With OFR2, we obtain for trigonal Ca2GeSe3 [P-3m1] a theoretical band gap E_g of 1.64 eV.